Simulation summary

Calculations on O vacancy near the amorphous Al2O3/amorphous InGaZn4O7 interface (3.7 Å into the amorphous InGaZn4O7 from interface 1, at a site bonded to 1 In + 3 Zn, Fermi level at the VBM of amorphous InGaZn4O7, against O2 molecules) with r²SCAN (remark: one site in one model; not checked against measurements) yield an E_f (q = +1) of 2.52 eV and an E_f (q = 0) of 3.35 eV.
With r²SCAN, we obtain for 3C-SiC (space group F-43m) doped with 1.5×10²¹ cm⁻³ N occupying 3.12% of the Si sites (periodic array of neutral dopants, at the undoped r2SCAN lattice, site symmetry 3m, no spin-orbit coupling) (remark: not checked against measurements) a spin magnetic moment per dopant atom of 1 μB, a N local moment of 0.20 μB and a spin moment on the atoms adjacent to N of 0.29 μB.
With HISS, we obtain for Ge substituting for Al in 2H-aluminum nitride (net spin 1 μB at charge 0 and 0 μB at charge -1) (remark: one charge is never the lowest (negative U); such values missed their lab check) a vertical optical ionization energy, electron to the conduction band, initial charge state -1 of 3.30 eV and a classical (Franck-Condon) emission energy for radiative hole capture at charge -1 of 3.32 eV.
Calculations on the reaction EtOH → OEt* + H* (by O-H scission, opening one of the surface's Si-N bonds; EtOH = ethanol) on a-Si3N4 slab terminated by NH2 (4.3 nm⁻²) and NH (4.3 nm⁻²) (1.16 nm² cell) with optB88-vdW//r2SCAN+rVV10 (remark: r2SCAN+rVV10 missed its lab check on barriers; its edge-sharing tetrahedra may be unusually reactive; one patch of a glass that a learned potential made; the slab has a lower form) yield an activation barrier relative to the adsorbed state of 1.26 eV and an ETS relative to the separated reactants of 0.36 eV.
With scalar-relativistic r2SCAN, we obtain for a single gas-phase pair of neutral N and Re atoms (lowest electronic state found) a HOMO eigenvalue at an interatomic distance of 0.5 Å of -4.44 eV, a HOMO eigenvalue at an interatomic distance of 0.6 Å of -4.33 eV, a HOMO eigenvalue at an interatomic distance of 0.7 Å of -4.01 eV, a HOMO eigenvalue at an interatomic distance of 0.8 Å of -2.86 eV, a HOMO eigenvalue at an interatomic distance of 0.9 Å of -4.01 eV and a HOMO eigenvalue at an interatomic distance of 1 Å of -4.09 eV.
Calculations on gaseous GaMe2(AsH3) (name: (arsine)dimethylgallium) with ωB97X-D3(BJ) yield a Ga partial atomic charge (Hirshfeld) of 0.19 e, a Hirshfeld partial charge on each Me ligand of -0.19 e, a Hirshfeld charge on the arsine ligand of 0.19 e, a Hirshfeld spin density on Ga of 0.68, a Hirshfeld spin population of each methyl group bound to the central atom of 0.09 and a Hirshfeld spin population on the arsine ligand of 0.14.
With LAK on r2SCAN geometries, we obtain for an O atom (bonded to 3 Ga; 3.90 Å from the defect) at an O vacancy (charge +2; the missing O was bonded to 3 Ga; nearest metals Ga at 2.3 Å, Ga at 2.4 Å, Ga at 2.7 Å, Ga at 3.0 Å and Ga at 3.3 Å) in amorphous Ga2O3 (a-Ga2O3) (remark: such values missed their lab check; a learned potential made the glass) a nuclear quadrupole coupling constant C_Q of ¹⁷O of -5.43 MHz.
Calculations on the reaction AlF* → Al* + F* on Al-terminated γ-TiAl(110) with rev-vdW-DF2 (remark: this method missed its lab check; the saddle has no imaginary mode on a rigid slab) yield an intrinsic activation energy of the surface step, from the adsorbed reactant of 0.89 eV and an ETS relative to the gas-phase reactant of -1.22 eV.
With B2GP-PLYP-D3(BJ)//ωB97X-D3(BJ), we obtain for the reaction HfCl(NH2)(g) + e⁻ → Hf(NH2)(g) + Cl⁻(g) (remark: not checked against measurements; the spin-orbit correction may lower a closed shell slightly too much) a thermodynamic threshold energy at 0 K of 1.75 eV.
With RPBE on r2SCAN geometries, we obtain for Ru on Zr's site in amorphous Ni50Zr50 (mean over sites) (remark: not checked against measurements; a learned potential made the glass; only 1 site gave a value; sites were chosen for an easy hop of the host's atom) an impurity–vacancy binding energy with a neighboring V_Zr (positive values mean attraction) of -0.15 eV and a vacancy exchange barrier with a neighboring Zr vacancy of 0.92 eV.
With r2SCAN+rVV10, we obtain for the etch step (*NH)2(*O)SiF + HF(g) + HF(g) → (*NH)(*O)SiF2···*NH2 + HF(g) (HF adding across the Si-N back bond, with a second HF as the proton's relay; NH in place of two of the site's O neighbours) on hydroxylated α-cristobalite SiO2(101) with 4.9 single silanols per nm² (1.63 nm² cell) (remark: this method missed its lab check on barriers; a higher saddle may lie on the way; the saddle covers only a later part of the step) an Ea from the adsorbed state of 0.41 eV and a transition state energy with respect to the separated reactants of -0.73 eV.
Calculations on the gas-phase electron-impact dissociative ionization e + NH2OH → NH2⁺ + OH + 2e (parent molecule: hydroxylamine) with ωB97M-V//ωB97X-D3(BJ) yield a thermodynamic threshold energy at 0 K of 13.79 eV.